DFT results

| compound | space group | case | functional | remark | result | expt. |
|---|---|---|---|---|---|---|
| RhFeTi4 | P4/mmm | (101) face, slab thickness = 11.4 Å | GGA-PBEsol | - | surface energy γ 2.45 J/m2 | - |
| OsRb2F6 | P-3m1 | neutral Cu in an interstitial position, 27-site supercell, all Δμ = 0 relative to the elemental phases | MS-B86bl | doubtful: it includes the strain energy of another functional's geometry | E_f 2.59 eV | - |
| ZnGeSbAs | I212121 | - | GGA-PBEsol | - | incompressibility 59 GPa | - |
| ordered NiGa0.8Al0.2 | P4/mmm | (101) face, slab thickness = 8.5 Å | HSE12s | doubtful: it includes the strain energy of another functional's geometry | surface energy γ 2.06 J/m2 | - |
| In3Pd2Ca3Ge | P-62m | (10-10) face, slab thickness = 13.1 Å | r2SCAN+D3(BJ)-ATM | - | surface energy γ 1.03 J/m2 | - |
| Ni3Cs2S4 | P63/mmc | S-site Br (site 1 of 2), 1 in every 16 substituted | PBEsol+U | - | calculated widest band gap in the vicinity of the Fermi level 0.314 eV; calculated highest occupied to lowest unoccupied eigenvalue gap 0.000 eV | - |
| Ag6CaSr2 | P6/mmm | (10-10) face, slab thickness = 14.1 Å | GGA-PBEsol | - | surface energy γ 0.82 J/m2 | - |
| AlAsSiS | - | free-standing 2D crystal | r2SCAN+D3(BJ)-ATM | doubtful | electron affinity (EA) 3.91 eV | - |
| BaSrCu2Ge6 | Amm2 | - | MACE-MPA-0 (machine-learned potential) | - | incompressibility 54 GPa | - |
| InZnLaMg | F-43m | - | GGA-PBEsol | - | lowest zone-center optical phonon frequency (negative if imaginary) 103.9 1/cm | - |
| NiRu3Sc2 | R-3m | Sc-site Zr, 1 in every 8 substituted | GGA-PBEsol | - | substitution energy E_sub 0.05 eV | - |
| Sn3Ge2Si7 | Pm | Ge-site P (next to 3 Si and 1 Sn), 1 in every 8 substituted | SCAN+rVV10 | - | calculated widest band gap in the vicinity of the Fermi level 0.374 eV; calculated highest occupied to lowest unoccupied eigenvalue gap 0.000 eV | - |
| Pt3RuLa2As4 | P-4m2 | neutral La antisite on the Pt site (4-fold site), 30-atom simulation cell | GGA-PBEsol | - | DOS within ~0.4 eV of EF 0.453 states/eV per atom | - |
| TiNi3Zn2 | P-3m1 | Co substituting for Ni (next to 1 Ti and 7 Zn), 16.7% Co | DFT-LDA | - | DOS within ~0.4 eV of EF 0.696 states/eV per atom | - |
| InGa2Sn | P4/nmm | - | GGA-PBEsol | - | atomic volume 22.3 Å³/atom | - |
| Mn4SiGe3 | R3 | - | HSE | - | total magnetic moment per atom 1.26 μ_B/atom | - |
| BaSn3O4 | P-62c | Bi substituting for Sn, 1 in 12 | DFT-LDA | doubtful: it includes the strain energy of another functional's geometry | substitution energy E_sub 1.93 eV | - |
| Be2MgSe3 | Cc | (010) face, slab thickness = 11.5 Å | GGA-PBEsol | - | IP 5.84 eV | - |
| AuMgP | P3m1 | - | rSCAN | - | DOS within ~0.4 eV of EF 0.187 states/eV per atom | - |
| Ti2HfC | Cmmm | (100) face, slab thickness = 9.2 Å | HSE | doubtful: it includes the strain energy of another functional's geometry | surface energy γ 1.93 J/m2 | - |
| NiSbO2 | C2221 | neutral Sb vacancy, 32-site supercell, all Δμ = 0 relative to the elemental phases | r²SCAN | - | E_f 0.10 eV | - |
| TiSrO3 | R-3c | neutral Ti vacancy, 40-atom simulation cell | GGA-PBEsol | doubtful: the moment doesn't fit the electron count, so bands are partly filled on this k-mesh | calculated widest band gap in the vicinity of the Fermi level 1.675 eV; calculated highest occupied to lowest unoccupied eigenvalue gap 0.000 eV | undoped TiSrO3 (cubic perovskite): band gap = 3.25 eV (indirect) |
| Pb3La5Sb | P63/mcm | Pb-site Sn, 16.7% Sn doping | DFT-LDA | - | DOS within ~0.4 eV of EF 0.854 states/eV per atom | - |
| TaTi3N | Pm-3m | - | HSE | - | DOS within ~0.4 eV of EF 0.412 states/eV per atom | - |